DFT results

Q: What does r2SCAN+rVV10 give for the reaction C-C + HBr → C-Br + H-C of one molecule with one C-C bond in hydrogenated amorphous carbon (a-C:H, 36 at.% H, C96H54 cell) (at one 1.57 Å bond picked as typical, with the attacked C bonded to 1 H and 3 C, and the leaving C to 4 C at angles of 98°, 104° and 121° to the bond, at the transition state) (remark: the glass is a bond-switching model; the highest of 2 saddles; the product is barely a minimum)?
A: The Bader charge on the attacked C atom is -0.03 e, the Bader charge on the leaving C atom is -0.02 e, the atoms-in-molecules (AIM) net charge of the molecule's bromine is -0.30 e and the partial charge (Bader) on the transferred H is 0.04 e.